First-principles data

Zr3V [Fm-3m] by PBEsol (remark: doubtful: it includes the strain energy of another functional's geometry) → ΔE_mix vs. Im-3m V and Im-3m Zr 135.6 meV/atom